Calculated properties

crystal, symmetry, method, computed energy gap [eV]
CaMgW4O10, Amm2, r2SCAN+rVV10, 0.00